First-principles data

| Crystal | Case | Functional | Remark | Result |
|---|---|---|---|---|
| amorphous In-Ga-Zn-O (In:Ga:Zn = 2:1:3) | O atom (bonded to 4 Zn; 3.22 Å from the defect) at interstitial H (charge -1; as H on metal; nearest metals Zn at 1.7 Å, Zn at 1.9 Å, Zn at 2.5 Å, Zn at 2.8 Å and Zn at 3.1 Å) | r2SCAN | not checked against measurements; a learned potential made the glass; usually not the lowest form at this charge; includes a lasting rearrangement of the glass; without the cell's charged background, about 0.2 eV higher per unit of positive charge; with the core hole its sign may differ | ΔEB(O 1s, initial state) with respect to the pristine-film O average -0.07 eV; initial-state O 1s core-level binding energy shift relative to the same atom in the defect-free structure -0.12 eV |
| amorphous In-Ga oxide (In:Ga = 3:1) | O atom (bonded to 4 In; 2.84 Å from the defect) at interstitial H (charge -1; as a hydroxyl; nearest metals Ga at 2.4 Å, In at 2.6 Å, In at 2.7 Å, In at 2.8 Å and In at 2.9 Å) | r2SCAN | not checked against measurements; a learned potential made the glass; metals trap two of the electrons, and in HSE06 such forms are almost never as stable as charge +1; includes a lasting rearrangement of the glass; without the cell's charged background, about 0.2 eV higher per unit of positive charge; with the core hole its sign may differ | ΔEB(O 1s, initial state) with respect to the pristine-film O average 0.11 eV; initial-state O 1s core-level binding energy shift relative to the same atom in the defect-free structure -0.25 eV |
| amorphous In-Ga-Zn-O (In:Ga:Zn = 2:3:1) | O atom (bonded to 2 In and 1 Ga; 2.61 Å from the defect) at an O vacancy holding one H (charge -1; as H on metal; the missing O was bonded to 2 In and 2 Ga; nearest metals In at 1.6 Å, In at 2.1 Å, Ga at 2.2 Å, Ga at 2.3 Å and Zn at 3.4 Å) | r2SCAN | not checked against measurements; a learned potential made the glass; metals trap two of the electrons, and in HSE06 such forms are almost never as stable as charge +1; without the cell's charged background, about 0.2 eV higher per unit of positive charge; with the core hole its sign may differ | ΔEB(O 1s, initial state) with respect to the pristine-film O average -0.20 eV; initial-state O 1s core-level binding energy shift relative to the same atom in the defect-free structure -0.01 eV |
| non-crystalline Ga-Zn oxide of metal composition Ga:Zn = 1:2 | O atom (bonded to 2 Ga and 1 Zn; 3.68 Å from the defect) at interstitial H (charge -1; as a hydroxyl; nearest metals Zn at 2.3 Å, Zn at 2.4 Å, Zn at 2.4 Å, Zn at 2.7 Å and Ga at 2.9 Å) | r2SCAN | not checked against measurements; a learned potential made the glass; it may ionize in a larger cell; metals trap two of the electrons, and in HSE06 such forms are almost never as stable as charge +1; includes a lasting rearrangement of the glass; without the cell's charged background, about 0.2 eV higher per unit of positive charge; with the core hole its sign may differ | ΔEB(O 1s, initial state) with respect to the pristine-film O average -0.04 eV; initial-state O 1s core-level binding energy shift relative to the same atom in the defect-free structure -0.07 eV |
| amorphous In-Zn oxide (In:Zn = 1:2) | O atom (bonded to 2 In and 2 Zn; 2.76 Å from the defect) at an O vacancy (charge +2; the missing O was bonded to 2 In and 2 Zn; nearest metals Zn at 2.2 Å, Zn at 2.7 Å, In at 2.8 Å, In at 3.0 Å and Zn at 3.1 Å) | r2SCAN | not checked against measurements; a learned potential made the glass; without the cell's charged background, about 0.2 eV higher per unit of positive charge; with the core hole its sign may differ | ΔEB(O 1s, initial state) with respect to the pristine-film O average 0.49 eV; initial-state O 1s core-level binding energy shift relative to the same atom in the defect-free structure 0.17 eV |
| amorphous Ga-Zn oxide (Ga:Zn = 5:1) | O atom (neighbours Ga at 1.83 Å (which has 4 O), Ga at 1.96 Å (5 O), Ga at 1.97 Å (5 O)), defect-free, quenched sample 7 | r2SCAN | not checked against measurements; a learned potential made the glass | ΔEB(O 1s, initial state) with respect to the pristine-film O average -0.35 eV |
| amorphous In-Ga-Zn-O (In:Ga:Zn = 1:3:6) | O atom (bonded to 1 In and 3 Zn; 2.93 Å from the defect) at interstitial H (charge +1; as a hydroxyl; nearest metals Ga at 2.4 Å, Ga at 2.5 Å, Zn at 2.8 Å, In at 3.4 Å and Zn at 3.5 Å) | r2SCAN | not checked against measurements; a learned potential made the glass; without the cell's charged background, about 0.2 eV higher per unit of positive charge; with the core hole its sign may differ | ΔEB(O 1s, initial state) with respect to the pristine-film O average -0.07 eV; initial-state O 1s core-level binding energy shift relative to the same atom in the defect-free structure 0.23 eV |
| amorphous In-Ga-Zn oxide (In:Ga:Zn = 3:2:1) | O atom (bonded to 3 In and 1 Ga; to 2 In and 1 Ga without the defect; 3.45 Å from the defect) at interstitial H (charge -1; as a hydroxyl; nearest metals Zn at 2.2 Å, Zn at 2.4 Å, Zn at 2.5 Å, In at 3.0 Å and In at 3.1 Å) | r2SCAN | not checked against measurements; a learned potential made the glass; the structure isn't a minimum in HSE06; it may ionize in a larger cell; metals trap two of the electrons, and in HSE06 such forms are almost never as stable as charge +1; without the cell's charged background, about 0.2 eV higher per unit of positive charge; with the core hole its sign may differ | ΔEB(O 1s, initial state) with respect to the pristine-film O average 0.03 eV; initial-state O 1s core-level binding energy shift relative to the same atom in the defect-free structure -0.07 eV |
| amorphous In-Ga oxide (In:Ga = 1:2) | O atom (bonded to 1 In and 2 Ga; 2.86 Å from the defect) at interstitial H (charge -1; as H on metal; nearest metals Ga at 1.6 Å, Ga at 2.2 Å, Ga at 2.6 Å, In at 2.8 Å and Ga at 3.1 Å) | r2SCAN | not checked against measurements; a learned potential made the glass; usually not the lowest form at this charge; without the cell's charged background, about 0.2 eV higher per unit of positive charge; with the core hole its sign may differ | ΔEB(O 1s, initial state) with respect to the pristine-film O average -0.09 eV; initial-state O 1s core-level binding energy shift relative to the same atom in the defect-free structure -0.11 eV |
| non-crystalline Ga-Zn oxide of metal composition Ga:Zn = 1:1 | O atom (bonded to 2 Ga and 1 Zn; 2.99 Å from the defect) at an O vacancy with one H 2.2 Å away (charge -1; as H on metal; the missing O was bonded to 1 Ga and 3 Zn; the metals nearest to the vacant site are Ga at 1.5 Å, Zn at 1.7 Å, Zn at 1.8 Å, Zn at 2.0 Å and Ga at 3.3 Å) | r2SCAN | not checked against measurements; a learned potential made the glass; metals trap two of the electrons; without the cell's charged background, about 0.2 eV higher per unit of positive charge; with the core hole its sign may differ | ΔEB(O 1s, initial state) with respect to the pristine-film O average -0.08 eV; initial-state O 1s core-level binding energy shift relative to the same atom in the defect-free structure 0.02 eV |
| amorphous In-Ga oxide (In:Ga = 2:1) | O atom (bonded to 2 In and 1 Ga; 3.59 Å from the defect) at an O vacancy (charge 0; the missing O was bonded to 4 In; nearest metals In at 1.8 Å, In at 2.1 Å, In at 2.3 Å, In at 2.7 Å and Ga at 3.7 Å) | r2SCAN | not checked against measurements; a learned potential made the glass; with the core hole its sign may differ | ΔEB(O 1s, initial state) with respect to the pristine-film O average -0.04 eV; initial-state O 1s core-level binding energy shift relative to the same atom in the defect-free structure 0.12 eV |
| amorphous In-Ga-Zn oxide (In:Ga:Zn = 1:4:1) | O atom (bonded to 1 In and 2 Ga; 3.75 Å from the defect) at interstitial H (charge -1; as a hydroxyl; nearest metals Ga at 2.5 Å, Zn at 2.5 Å, Ga at 2.5 Å, Ga at 2.5 Å and Ga at 2.7 Å) | r2SCAN | not checked against measurements; a learned potential made the glass; metals trap two of the electrons, and in HSE06 such forms are almost never as stable as charge +1; includes a lasting rearrangement of the glass; without the cell's charged background, about 0.2 eV higher per unit of positive charge; with the core hole its sign may differ | ΔEB(O 1s, initial state) with respect to the pristine-film O average -0.53 eV; initial-state O 1s core-level binding energy shift relative to the same atom in the defect-free structure 0.17 eV |
| amorphous In-Zn oxide (In:Zn = 5:1) | O atom (bonded to 3 In and 1 Zn; 3.01 Å from the defect) at an O vacancy (charge +2; the missing O was bonded to 2 In and 1 Zn; nearest metals Zn at 2.1 Å, In at 2.5 Å, In at 2.5 Å, Zn at 2.6 Å and In at 3.4 Å) | r2SCAN | not checked against measurements; a learned potential made the glass; without the cell's charged background, about 0.2 eV higher per unit of positive charge; with the core hole its sign may differ | ΔEB(O 1s, initial state) with respect to the pristine-film O average -0.20 eV; initial-state O 1s core-level binding energy shift relative to the same atom in the defect-free structure 0.27 eV |
| amorphous In-Zn oxide (In:Zn = 2:1) | O atom (bonded to 2 In and 1 Zn; to 2 In and 2 Zn without the defect; 3.46 Å from the defect) at interstitial H (charge +1; as a hydroxyl; nearest metals Zn at 2.4 Å, In at 2.6 Å, In at 2.8 Å, In at 2.8 Å and In at 3.4 Å) | r2SCAN | not checked against measurements; a learned potential made the glass; includes a lasting rearrangement of the glass; without the cell's charged background, about 0.2 eV higher per unit of positive charge; with the core hole its sign may differ | ΔEB(O 1s, initial state) with respect to the pristine-film O average -0.03 eV; initial-state O 1s core-level binding energy shift relative to the same atom in the defect-free structure -0.40 eV |
| non-crystalline In-Zn oxide of metal composition In:Zn = 1:5 | O atom (bonded to 1 In and 3 Zn; 3.93 Å from the defect) at interstitial H (charge +1; as a hydroxyl; nearest metals Zn at 2.2 Å, Zn at 2.3 Å, Zn at 2.4 Å, Zn at 2.5 Å and Zn at 2.6 Å) | r2SCAN | not checked against measurements; a learned potential made the glass; without the cell's charged background, about 0.2 eV higher per unit of positive charge; with the core hole its sign may differ | ΔEB(O 1s, initial state) with respect to the pristine-film O average 0.03 eV; initial-state O 1s core-level binding energy shift relative to the same atom in the defect-free structure 0.10 eV |
| non-crystalline In-Ga oxide of metal composition In:Ga = 1:5 | O atom (bonded to 2 In and 1 Ga; 3.19 Å from the defect) at interstitial H (charge -1; as H on metal; nearest metals Ga at 1.6 Å, Ga at 2.1 Å, In at 2.9 Å, Ga at 3.0 Å and Ga at 3.0 Å) | r2SCAN | not checked against measurements; a learned potential made the glass; usually not the lowest form at this charge; without the cell's charged background, about 0.2 eV higher per unit of positive charge; with the core hole its sign may differ | ΔEB(O 1s, initial state) with respect to the pristine-film O average -0.50 eV; initial-state O 1s core-level binding energy shift relative to the same atom in the defect-free structure 0.03 eV |